With harmonic transition-state theory on r2SCAN+rVV10//rev-vdW-DF2, we obtain for MoO$_{2}$F$_{2}$(a) + Si(CH$_{3}$)$_{3}$(a) → MoO$_{2}$F(a) + SiF(CH$_{3}$)$_{3}$(a) on a Mo(110) surface (remark: the same calculation in rev-vdW-DF2 missed its lab check on barriers; only an estimate, as no saddle converged; further bonds break past the saddle) a base-10 logarithm of the per-site reverse rate constant in s⁻¹ at 300 °C and unit coverages of 2.1.